Simulation summary

Crystal	Case	Method	Shortest N(adsorbate)-Hf(surface) bond length [Å]	Closest H···N hydrogen-bonding contact, surface O-H as donor [Å]	Largest change in N-O bond length on adsorption [Å]
NO adsorbed on hydroxylated m-HfO₂(001), 7.6 bridging OH nm⁻²	coverage 0.95 per nm², intact	r²SCAN+rVV10	2.50	2.30	0.000